Crystal & Functional & Photon energy at which the direct absorption coefficient reaches 1 μm⁻¹ [eV] & Calculated blueshift of the absorption onset from the bandgap [eV] & Photon energy at which the direct absorption coefficient reaches 10 μm⁻¹ [eV] & α$_{dir}$(589 nm) [per μm] & Photovoltaic efficiency limit of a 0.5 μm film from direct optical transitions [%] \\
\hline
distorted infinite-layer CaFeO$_2$ & r2SCAN+U shifted to the HSE06 gap & 2.91 & 0.10 & 4.06 & 0.00 & 5.4 \\